Q: What does DFT (PBE) give for hexagonal CuAl in #187 (remark: doubtful: it includes the strain energy of another functional's geometry)?
A: The ΔEf is -0.12 eV atom⁻¹.
When CuAl (η2, C2/m) is measured, the formation enthalpy is -39.9 kJ/mol.

Task: estimate the MACE-MPA-0 (machine-learned potential) result for rhombohedral BiNa₄Sb₃Se₈ in #166.
Answer: ΔEf -0.67 eV atom⁻¹

Q: What does MACE-MPA-0+D3(BJ) (machine-learned potential) give for orthorhombic TiMgN₂ in #62?
A: The ΔEf is -1.46 eV atom⁻¹.

Task: estimate the DFT (PBE) result for monoclinic Pb₅S₄Se in #12.
Answer: ΔEf -0.55 eV atom⁻¹

Q: What does WC give for cubic AgTe₃ in #229 (remark: doubtful: it includes the strain energy of another functional's geometry)?
A: The ΔEf is -0.01 eV atom⁻¹.

Task: estimate the DFT (PBEsol) result for monoclinic SnGeSiN₄ in #9 (remark: doubtful).
Answer: ΔEf -0.29 eV atom⁻¹

Q: What does PET-OMat-S (machine-learned potential) give for Cs2PbGeBr6 in Fm-3m?
A: The ΔEf is -1.34 eV atom⁻¹.

Q: What does DFT (PBEsol) give for orthorhombic Ni₃Sb in #59?
A: The ΔEf is -0.20 eV atom⁻¹.
In the lab, Ni3Sb (Pmmn) shows a formation enthalpy of -75.3 kJ/mol, or -0.195 eV/atom (δ).

Task: estimate the rev-vdW-DF2 result for trigonal HfSTe in #156.
Answer: ΔEf -1.37 eV atom⁻¹

Task: estimate the DFT (PBEsol) result for orthorhombic Sn₂TiO₆ in #21.
Answer: ΔEf -1.89 eV atom⁻¹

Task: estimate the DFT (PBE) result for Sc4AlInN6 in C2.
Answer: ΔEf -1.32 eV atom⁻¹

Q: What does PW91 give for HfMo2Nb2C5 in Imm2?
A: The ΔEf is -0.45 eV atom⁻¹.

Task: estimate the rev-vdW-DF2 result for orthorhombic W₂NbTaSe₈ in #25 (remark: doubtful: it includes the strain energy of another functional's geometry).
Answer: ΔEf -0.68 eV atom⁻¹

Q: What does MACE-MPA-0 (machine-learned potential) give for Cd2MgZn3O6 in P1?
A: The ΔEf is -1.60 eV atom⁻¹.

Q: What does MACE-MPA-0 (machine-learned potential) give for LiIO3 in P63?
A: The ΔEf is -1.17 eV atom⁻¹.
Experiment gives it a formation enthalpy of -120.31 kcal/mol (298 K).

Task: estimate the AM05 result for orthorhombic MoW₂Si₆ in #21 (remark: doubtful: it includes the strain energy of another functional's geometry).
Answer: ΔEf -0.51 eV atom⁻¹

Task: estimate the DFT (PBEsol) result for monoclinic SnGeO₄ in #3 (remark: doubtful: it includes the strain energy of another functional's geometry).
Answer: ΔEf -1.38 eV atom⁻¹

Task: estimate the DFT (PBEsol) result for tetragonal bismuth oxysulfide in #139.
Answer: ΔEf -1.05 eV atom⁻¹

Task: estimate the PET-OMat-S (machine-learned potential) result for tetragonal ZnCd₂MgTe₄ in #82.
Answer: ΔEf -0.57 eV atom⁻¹

Task: estimate the PBE+D3(BJ) result for a 2D slab of orthorhombic Hg₂SiO₄ in #70 (1-layer-thick film).
Answer: ΔEf -1.17 eV atom⁻¹

Q: What does PET-MAD-S 1.6 (machine-learned potential) give for orthorhombic AgTi₃ in #44?
A: The ΔEf is 0.10 eV atom⁻¹.

Q: What does DFT (PBEsol) give for monoclinic TaZrHfS₆ in #8 (remark: doubtful: it includes the strain energy of another functional's geometry)?
A: The ΔEf is -1.40 eV atom⁻¹.

Task: estimate the DFT (PBE) result for rock salt thallium(I) iodide.
Answer: ΔEf -0.78 eV atom⁻¹
When TlI (Cmcm) is measured, the formation enthalpy is -0.64 eV/atom.

Q: What does DFT (PBEsol) give for monoclinic Ga₂AlInS₆ in #8?
A: The ΔEf is -0.74 eV atom⁻¹.

Task: estimate the DFT (PBE) result for orthorhombic Ag₃CuO₂ in #72.
Answer: ΔEf -0.13 eV atom⁻¹

Q: What does PET-MAD-S 1.6 (machine-learned potential) give for Mg2Cu3Si in P63/mmc?
A: The ΔEf is -0.25 eV atom⁻¹.

Q: What does PET-MAD-S 1.6 (machine-learned potential) give for a sheet of B2CTe in P3m1 (1 layer) (remark: doubtful: it includes the strain energy of another functional's geometry)?
A: The ΔEf is 0.75 eV atom⁻¹.

Task: estimate the DFT-LDA result for rhombohedral GeBi₂Te₄ in #166.
Answer: ΔEf -0.18 eV atom⁻¹
Experimentally, it has a formation enthalpy of -114 kJ/mol.

Task: estimate the DFT (PBE) result for monoclinic Mo₄S₂Se₃Te₃ in #6 (remark: doubtful: it includes the strain energy of another functional's geometry).
Answer: ΔEf -0.43 eV atom⁻¹

Task: estimate the SevenNet-l3i5 (machine-learned potential) result for rhombohedral NbLiS₃ in #148.
Answer: ΔEf -0.98 eV atom⁻¹

Task: estimate the DFT-LDA result for rhombohedral Ti₃Sc₄O₁₂ in #148 (remark: doubtful: it includes the strain energy of another functional's geometry).
Answer: ΔEf -3.62 eV atom⁻¹

Task: estimate the SevenNet-0 (machine-learned potential) result for WZrTe4 in Pmn21 (remark: doubtful: it includes the strain energy of another functional's geometry).
Answer: ΔEf -0.43 eV atom⁻¹